First-principles data

formula  symmetry  case  method  remark  ionization energy [eV]  experiment
CdZn3O4  Cm  (010) surface, 8.3 Å film  DFT-PBEsol  -  5.93  -
Bi2S3  R-3m  sheet, 3 layers  r²SCAN+D3(BJ)  -  6.32  -
ordered GaSe0.5S0.5  -  neutral missing Ga atom (v_{Ga}) (next to 1 Ga and 3 Se) in a sheet, 36-atom host supercell  DFT-PBEsol  doubtful  5.78  -
hexagonal Ga2Se3 (gallium(III) selenide)  P6122  (0001) surface, film thickness 12.8 Å  DFT-PBEsol  -  5.81  -
cubic MgTe (magnesium telluride)  F-43m  (110) surface, film thickness 16.1 Å  DFT-PBE  -  5.81  -
orthorhombic ordered Sn0.5Si0.5O2 (100) surface  Pmn21  film thickness 4.4 Å  DFT-PBEsol  -  6.88  -
trigonal Mg2SnZn3S3Se3 (10-10) surface  P31m  film thickness 18.1 Å  DFT (LDA)  -  4.91  -
monoclinic TaNSe (010) surface  P21/c  film thickness 8.6 Å  DFT (LDA)  -  6.16  -
GaN (gallium nitride)  -  (001) thin film, slab thickness of about 8 Å  DFT-PBEsol  -  4.72  -
tetragonal BiVO4 (bismuth vanadate)  P4/nbm  (100) surface, film thickness 5.6 Å  DFT-PBE  -  7.62  -
ordered Cs0.5Rb0.5I  -  (11-20) thin film, approximately 11 Å thick, {110} in cubic notation, with sodium replacing the outermost rubidium  revPBE+D3(BJ)  -  5.30  -
HfSSe  P3m1  sheet, 1 layer  DFT (LDA)  doubtful  6.05  -
ZnBr2 (zinc bromide)  -  2D slab  WC  -  7.01  -
β-gallium telluride  -  2D slab, 4 monolayers  PBE+D3(BJ)  -  4.61  GaTe (C2/m): ionisation energy 4.95 eV
Ge2SiN4  P21/m  (010) surface, 4.5 Å film  vdW-DF-C09  -  5.99  -
monoclinic RbAgHfTe3 (010) surface  P21/m  film thickness 4.2 Å  PW91  -  5.06  -